Simulation summary

| compound | symmetry | case | theory | remark | result |
|---|---|---|---|---|---|
| Sc3Pd2In4 | P-6, No. 174 | - | PET-OMAD-S (machine-learned potential) | - | formation enthalpy -0.68 eV/atom |
| C20H8S2 | P2_1/c, No. 14 | - | PET-OMAD-S+D3(BJ) (machine-learned potential) | - | lowest zone-centre optic mode frequency (negative when imaginary) 34.93 1/cm |
| Ir2AlIn | P-3m1 | - | MACE-MPA-0 (machine-learned potential) | without LO-TO splitting | highest Γ-point phonon frequency 365 1/cm |
| BaCaSn2O6 | P4/mmm, No. 123 | - | GW (G0W0 from HSE06) | - | theoretical energy gap 3.73 eV |
| CaB2S4 | Cccm, No. 66 | - | LAK | doubtful | hole conductivity effective mass (directional harmonic mean) 0.674 m_0 |
| Ta6WSi | Pm-3, No. 200 | - | DFT-PBEsol | - | lowest zone-centre optic mode frequency (negative when imaginary) 99.37 1/cm |
| Fe5Al6 | Immm, No. 71 | (010) plane strained biaxially by +1%, remaining dimensions unchanged | DFT-r2SCAN | - | density of states N(E) averaged over approximately EF ± 0.4 eV 0.672 states/eV per atom; spin polarization near EF -41.56 %; max. atomic spin moment ms 2.219 Bohr magnetons |
| Fe7Pt2Pd5 | P4/mmm, No. 123 | - | PBEsol+DMFT | - | largest lasting magnetic moment of any d shell in the paramagnetic regime 2.760 Bohr magnetons; largest instantaneous d-shell moment m_inst 2.917 Bohr magnetons |
| ScTaPt4Ga2 | P-6m2, No. 187 | lattice parameters set to ScTaNi4Ga2 values | HISS | - | density of states N(E) averaged over approximately EF ± 0.2 eV 0.262 states/eV per atom |
| Ru3Co2 | I4/mmm, No. 139 | uniaxial ε_[001] = +2.4%, ε⊥ = 0 | DFT-PBEsol | doubtful | net spin moment 0.49 μB/atom |
| TaMoSi2C4 | P3m1, No. 156 | P3m1 chemical order, 20% hetero-pairs | PBEsol+DMFT | - | largest lasting magnetic moment of any d shell in the paramagnetic regime 0.231 Bohr magnetons; largest instantaneous d-shell moment m_inst 1.751 Bohr magnetons; quasiparticle mass enhancement factor m*/mb 1.117 |
| Fe4Pd4Ni5 | I4/m, No. 87 | - | PET-OMat-S (machine-learned potential) | - | bulk modulus B 169 GPa |